- Cu3AlO6 (space group C2/m): DFT (r2SCAN) formation energy from the elements -1.24 eV/atom
- W2SiO6 (space group C2/m): r2SCAN+rVV10 formation energy from the elements -2.38 eV/atom
- Ta5N3 (space group P321): DFT (r2SCAN) formation energy from the elements -1.06 eV/atom
- Ag5H2F12 (space group P21/c): DFT (r2SCAN) formation energy from the elements -1.38 eV/atom
- TlPm4Se3 (space group I4/mmm): r2SCAN+rVV10 formation energy from the elements -1.76 eV/atom
- Bi2MnSnS6 (space group R3): r2SCAN+rVV10 formation energy from the elements -0.53 eV/atom
- Mg3Sn (space group Pm-3m): DFT (r2SCAN) formation energy from the elements -0.14 eV/atom
- Mn2Sc2S5 (space group P21): r2SCAN+rVV10 formation energy from the elements -1.67 eV/atom